* HfTa5W6 (space group Immm), (001) surface, film 20.5 angstroms in thickness: GAM DOS within ~0.2 eV of E_F 0.994 states/eV per atom
* WCr4 (space group I4/m), (110) surface, film 13.7 angstroms in thickness: DFT-PBEsol DOS within ~0.2 eV of E_F 0.776 states/eV per atom
* RuPtAl4 (space group R-3m), (11-20) surface, film 4.1 angstroms in thickness: DFT-PBEsol DOS within ~0.2 eV of E_F 0.630 states/eV per atom
* Sr4RhPt (space group C2/c), (001) surface, 8.3 Å film: vdW-DF2 DOS within ~0.2 eV of E_F 0.564 states/eV per atom
* Sc2Zr2N3, (001) film, about 11 Å thick (on the ordered crystal's own axes): DFT-r2SCAN DOS within ~0.2 eV of E_F 0.523 states/eV per atom
* Pd2AgGa, (110) film, ~8 Å thick, outermost Ag replaced by Cd: DFT-r2SCAN DOS within ~0.2 eV of E_F 0.338 states/eV per atom
* Ca2RhN2 (space group I4/mmm), (001) surface, 12.2 Å film: DFT-PBEsol DOS within ~0.2 eV of E_F 0.735 states/eV per atom
* CoPtCu2 (space group P4mm), (110) surface, 7.5 Å film: DFT (LDA) DOS within ~0.2 eV of E_F 1.038 states/eV per atom, spin polarization near the Fermi level -59.53 %, largest atomic spin magnetic moment 1.784 μ_B
* Pd3AuZn4 (space group P4/mmm), (110) surface, film 8.2 angstroms in thickness: DFT-PBEsol (remark: doubtful) DOS within ~0.2 eV of E_F 0.455 states/eV per atom
* BaLaAu4 (space group I-4m2), (100) surface, film 8.4 angstroms in thickness: DFT-PBEsol DOS within ~0.2 eV of E_F 0.548 states/eV per atom
* LaPdGaAl2, (100) film, film thickness ca. 9 Å, Miller indices {100} in the underlying tetragonal lattice, Si substitution at the outermost Al positions: DFT-PBEsol DOS within ~0.2 eV of E_F 0.527 states/eV per atom
* NiCu2Al (space group R3m): DFT-PBEsol DOS within ~0.2 eV of E_F 0.447 states/eV per atom, Fermi velocity averaged over the Fermi surface 5.345 10⁵ m/s, Hill shear modulus 58.75 GPa, aggregate Young's modulus Y (VRH) 156.5 GPa, C11 240.8 GPa, C12 110.2 GPa
* Y5Ru4Ga (space group P4/mmm), (101) surface, 13.3 Å film: DFT-r2SCAN (remark: doubtful) DOS within ~0.2 eV of E_F 0.610 states/eV per atom
* CrIr2Pd (space group R-3m), (11-20) surface, 13.4 Å film: DFT-HSE06 DOS within ~0.2 eV of E_F 0.684 states/eV per atom
* Pt7Ag4 (space group C2/m), (001) surface, film 6.7 angstroms in thickness: DFT-r2SCAN DOS within ~0.2 eV of E_F 0.987 states/eV per atom
* NbNi3 (space group P63/mmc), (0001) surface, film 8.5 angstroms in thickness: DFT-r2SCAN DOS within ~0.2 eV of E_F 0.679 states/eV per atom
* Sc4S (space group R-3m): DFT-PBEsol DOS within ~0.2 eV of E_F 1.321 states/eV per atom, Hill shear modulus 30.53 GPa, aggregate Young's modulus Y (VRH) 79.12 GPa, C11 120.0 GPa, C12 42.27 GPa, C13 31.40 GPa
* Heusler HfNi2Al (space group Fm-3m), (110) surface, film 8.5 angstroms in thickness: DFT-HSE06 DOS within ~0.2 eV of E_F 0.378 states/eV per atom
* Ga-III (space group I4/mmm), (110) surface, 6.0 Å film: DFT-r2SCAN (remark: doubtful) DOS within ~0.2 eV of E_F 0.413 states/eV per atom
* Hf5C4N (space group Immm), (010) surface, film 4.6 angstroms in thickness: r2SCAN+SOC DOS within ~0.2 eV of E_F 0.235 states/eV per atom
* half-Heusler MgCuSb (space group F-43m), (110) surface, 8.7 Å film: DFT-PBEsol DOS within ~0.2 eV of E_F 0.168 states/eV per atom
* NiAu4Ag (space group P4/mmm), (110) surface, 8.1 Å film: r2SCAN+rVV10 DOS within ~0.2 eV of E_F 0.682 states/eV per atom
* YbTl3, (111) film, ~8 Å thick, outermost Tl replaced by Pb: DFT-r2SCAN (remark: doubtful) DOS within ~0.2 eV of E_F 0.183 states/eV per atom
* MgLaAg2 (space group P63/mmc), (10-10) surface, film 8.3 angstroms in thickness: TM DOS within ~0.2 eV of E_F 0.840 states/eV per atom